First-principles data

4H-silicon carbide in P6<sub>3</sub>mc, complex of magnesium on the silicon site and a carbon interstitial, Si k-site, spin moment 1 μB at q = +1, 0 μB at q = 0, not the ground-state structure at q = +1 but a metastable one by r²SCAN (remark: one charge would lose its carrier to a band; such energies were too low in their lab check) → vertical emission energy if radiative (electron capture at charge +1) 2.38 eV, vertical photoionization energy (hole release from charge +1) 0.23 eV
LaF<sub>3</sub> surface with (0001) orientation, ligand transfer F* + HCl → Cl* + HF, which hands Cl to a top La atom (originally bonded to 9 F), periodic surface cell, 1.33 nm² in area by rev-vdW-DF2//r2SCAN+rVV10 (remark: r2SCAN+rVV10 missed its lab check on barriers; a more strongly bound state lies off this path) → overall barrier (largest rise from any state to a later one, desorption included) 0.47 eV
the reaction CoCp(CO)2* → CoCp(CO)* + CO* on Co/Si-terminated CoSi(100) precovered with 14.1 Si per nm², 1.56 nm² cell by RPBE//rev-vdW-DF2 (remark: the surface itself rearranges; only an estimate, as no saddle converged; the reactant is unbound in this method, so this means little) → activation barrier from the adsorbed reactant 0.17 eV
m-hafnia, complex of tin on the hafnium site and yttrium on the hafnium site, most stable geometry for each charge state by HSE06 (remark: not checked against measurements) → lowest principal value of the elastic dipole (positive if it expands the crystal) (charge -1, Fermi level at the valence band top) 5.4 eV, middle principal value of the elastic dipole (positive if it expands the crystal) (charge -1, Fermi level at the valence band top) 8.3 eV, highest principal value of the elastic dipole (positive if it expands the crystal) (charge -1, Fermi level at the valence band top) 16.8 eV
anatase TiO2 (I41/amd) with W on 3.12% of the Ti sites (9.1×10²⁰ cm⁻³), periodic array of neutral dopants, at the undoped r2SCAN lattice, no spin-orbit coupling by r²SCAN (remark: the same calculation in HSE06 missed its lab check) → optical effective mass of the electrons 1.15 m_e, unscreened plasma energy 1.48 eV
cubic BN (F-43m) with Cd/(Cd+B) = 6.25% (5.3×10²¹ cm⁻³), periodic neutral impurities, r2SCAN lattice of the undoped host, spin-orbit coupling neglected by TASK on r2SCAN geometries (remark: not checked against measurements; its carriers are neither clearly free nor bound; the valence band edge is ill-defined) → calculated mean energy of the majority-spin impurity band in the gap (above the valence band edge) 0.28 eV, calculated bottom of the majority-spin impurity band in the gap (above the valence band edge) 0.08 eV, calculated top of the majority-spin impurity band in the gap (above the valence band edge) 0.63 eV, filling of the majority-spin impurity band in the gap 100 %, share on Cd of the majority-spin impurity band in the gap 19 %, share on Cd's neighbors of the majority-spin impurity band in the gap 43 %
α-cristobalite SiO2(101) with 4.9 single silanols per nm², reaction O-H* + B(OiPr)3 → O-B(OiPr)2* + iPrOH (first ligand exchange), 1.63 nm² cell by HSE06-D3(BJ)//r2SCAN+rVV10 → calculated gap of the thin slab with its surface states (before the step) 7.75 eV, highest occupied level of the slab (before the step, relative to vacuum) -9.19 eV, lowest unoccupied level of the slab (before the step, relative to vacuum) -1.44 eV, calculated gap of the thin slab with its surface states (at the transition state) 6.40 eV, calculated gap of the thin slab with its surface states (after the step, with any gaseous product gone) 6.87 eV, highest occupied level of the slab (after the step, with any gaseous product gone, relative to vacuum) -7.92 eV
reaction Mo((CH3)3CN)2(N(CH3)2)2* → Mo(CH3C(CH2)(CH3)N)((CH3)3CN)(N(CH3)2)2* + H* on Mo/Si-terminated tetragonal MoSi2(110) by optB88-vdW//rev-vdW-DF2 (remark: the same calculation in rev-vdW-DF2 missed its lab check) → activation barrier from the adsorbed reactant 0.93 eV, energy of the transition state relative to the gas-phase reactant -2.35 eV
β-gallium(III) oxide, complex of beryllium on the gallium site and fluorine on the oxygen site, charge 0, on the Ga site with 4 O at 1.84 to 1.87 Å and the O site with 3 Ga at 1.84 to 1.94 Å, atom: O with 1 Be at 1.61 Å and 3 Ga at 2.03 to 2.07 Å, 1.6 Å from the defect by PBEsol ΔSCF on r2SCAN geometries (remark: such values missed their lab check) → core-level O 1s binding-energy shift (relative to the same site in the perfect crystal) -0.33 eV, core-level O 1s binding-energy shift (relative to the mean over O's sites in the perfect crystal) -0.22 eV
Zn replacing Ni at the (011) twin boundary in NiSi with the MnP structure, one impurity atom per 0.66 nm² by PBEsol (remark: not checked against measurements) → segregation energy from a substitutional site in bulk NiSi (negative if bound) (most stable site) -0.55 eV
reaction Al(CH3CH(CH2)CH3)2(iPr-amd)* → Al(CH3CH(CH2)CH3)2* + iPr-amd* on Al/Cu-terminated θ-CuAl2(101), iPr-amd: N,N'-diisopropylacetamidinate by RPBE//rev-vdW-DF2 (remark: this method puts whole depositions too far uphill) → reaction energy (each species adsorbed separately) -0.52 eV
intermediate formed when TaH<sub>2</sub>Cl<sub>3</sub> undergoes gas-phase ligand exchange with BH<sub>3</sub> to yield TaH<sub>3</sub>Cl<sub>2</sub> and BH<sub>2</sub>Cl, S = 0, new bonds formed and old bonds not yet broken by ωB97X-D3(BJ) → Ta-Cl distance (bond that the reaction breaks) 2.60 Å, Ta-Cl Mayer bond order (bond that the reaction breaks) 0.45, B-H distance (bond that the reaction breaks) 1.27 Å, B-H Mayer bond order (bond that the reaction breaks) 0.64, Ta-H distance (bond that the reaction forms) 2.02 Å, Ta-H Mayer bond order (bond that the reaction forms) 0.31
a single Pd adatom at a B step (with a triangular microfacet) of Ir(111) by transition-state theory on r2SCAN+rVV10 (remark: this method missed its lab check on barriers; the program warned about an electronic state) → rate per path of descending the step by a hop (25 °C) 490 s⁻¹, rate per path of descending the step by a hop (100 °C) 40000 s⁻¹, rate per path of descending the step by a hop (250 °C) 6.2e+06 s⁻¹, rate per path of descending the step by a hop (400 °C) 1e+08 s⁻¹
amorphous InGaZnO<sub>4</sub> quenched at 270 K/ps, O atom (bonded to 1 In, 1 Ga and 1 Zn; to 2 In, 1 Ga and 1 Zn without the defect; 3.02 Å from the defect) at an O vacancy with one H 4.6 Å away (charge +1; as H on metal; the missing O was bonded to 1 In and 3 Zn; the metals nearest to the vacant site are Zn at 1.9 Å, Zn at 2.3 Å, In at 2.6 Å, Zn at 2.9 Å and Ga at 3.2 Å) by HSE06 on r2SCAN geometries (remark: such values missed their lab check; a learned potential made the glass; includes a lasting rearrangement of the glass) → quadrupole coupling C_Q of ¹⁷O 3.06 MHz
adsorbate-free W(110), Cl atom (in Cl4W; bonded to W, and to 2 W of the surface) of reacted WCl6 (split into Cl4W (on W) and 2 × Cl (on W)), at a coverage of 0.88/nm² by RPBE ΔSCF on r2SCAN+rVV10 geometries (remark: not checked against measurements; other products may be lower) → core-level Cl 2p3/2 binding-energy shift (relative to Cl bonded to W in gaseous WCl6, after adding the adsorbate-free surface's work function) -1.44 eV
zincblende cadmium telluride in F-43m, osmium on the cadmium site, charge +2, atom: Cd with 4 Te at 2.81 to 2.98 Å, 4.6 Å from the defect by r²SCAN → Bader charge of Cd (ground state) 0.59 e, change in the Bader charge of Cd (from the perfect crystal) -0.01 e